Computed values

HfTiCr4 (space group Pmma), uniaxially strained by -3% along [100]; r2SCAN meta-GGA; length of lattice vector a 4.765 angstrom; b lattice parameter 4.942 angstrom; c-axis lattice parameter 7.036 angstrom; ρ 8.706 g/cm³; average nearest-neighbor distance ⟨dNN⟩ 2.547 angstrom; minimum first-shell distance around Hf 2.835 angstrom